First-principles data

Calculations on a neutral rhodium-on-germanium antisite defect ($\mathrm{Rh_{Ge}}$) in YRhAl$_4$Ge$_2$ in R$\bar{3}$m, no. 166 (32-atom simulation cell, with respect to the elemental phases) with HSE06 hybrid DFT (remark: doubtful: it includes the strain energy of another functional's geometry) yield an energy of formation of 0.12 eV.

Calculations on a neutral Hg-on-Cd antisite (site 7 of 7) in Cd7HgS8 in P3m1 (48-atom cell, from the pure elements) with HSE06 hybrid DFT (remark: doubtful: it includes the strain energy of another functional's geometry) yield an energy of formation of 1.09 eV.

With HSE06 hybrid DFT, we obtain for a neutral iron-site vacancy ($\mathrm{v_{Fe}}$) in FeVO$_4$ in Imma, no. 74 (24-atom simulation cell, with respect to the elemental phases) (remark: doubtful: it includes the strain energy of another functional's geometry) an energy of formation of 10.28 eV.

Calculations on a neutral Sn-on-Ge antisite in SnGeSe4 in P-42c (24-atom cell, from the pure elements) with HSE06 hybrid DFT yield an energy of formation of -0.10 eV.

Calculations on a neutral antimony-site vacancy ($\mathrm{V_{Sb}}$) (site 4 of 4) in In$_6$AlSb$_7$ in I$\bar{4}$m2, no. 119 (28-atom simulation cell, with respect to the elemental phases) with PET-MAD-S 1.6 (machine-learned potential) yield an energy of formation of 2.24 eV.

Calculations on a neutral antimony-site vacancy ($\mathrm{V_{Sb}}$) (site 2 of 5) in ordered In$_{0.6}$Al$_{0.4}$Sb in Cm, no. 8 (30-atom simulation cell, with respect to the elemental phases) with DFT (PBEsol) (remark: doubtful) yield an energy of formation of 2.03 eV.

Calculations on the neutral nitrogen interstitial ($\mathrm{N_{i}}$) in Nb$_2$Ge in I4/mcm, no. 140 (supercell size: 24 atoms, chemical potential limit: Nb-rich) with DFT (PBEsol) yield an energy of formation of -0.89 eV.

With r²SCAN+rVV10, we obtain for a neutral nitrogen-on-carbon antisite defect ($\mathrm{N_{C}}$) in KNiAu$_3$C$_6$N$_6$ in P312, no. 149 (34-atom simulation cell, with respect to the elemental phases) (remark: doubtful: it includes the strain energy of another functional's geometry) an energy of formation of 0.82 eV.

Calculations on a neutral rubidium-site vacancy ($\mathrm{V_{Rb}}$) in ordered Cs$_{0.5}$Rb$_{0.5}$H in Cmmm, no. 65 (referenced to the elemental phases, 32 atoms per supercell, biaxial ε$_∥$ = +1.2% in (110)) with PET-OMat-S+D3(BJ) (machine-learned potential) (remark: doubtful) yield an energy of formation of 1.38 eV.

With HSE06 hybrid DFT, we obtain for a neutral manganese-on-zirconium antisite defect ($\mathrm{Mn_{Zr}}$) in CuMnZrS$_4$ in Imma, no. 74 (28-atom simulation cell, with respect to the elemental phases) (remark: doubtful: it includes the strain energy of another functional's geometry) an energy of formation of 3.48 eV.

Calculations on a neutral sulfur-site vacancy ($\mathrm{V_{S}}$) (site 2 of 4) in a sheet of SnPt$_3$S$_8$ (36-atom simulation cell, with respect to the elemental phases) with DFT (PBEsol) yield an energy of formation of 2.07 eV.

With r²SCAN+rVV10, we obtain for a neutral scandium-site vacancy ($\mathrm{V_{Sc}}$) (site 4 of 5) in YSc$_5$InN$_7$ in R3m, no. 160 (42-atom simulation cell, with respect to the elemental phases) an energy of formation of 10.45 eV.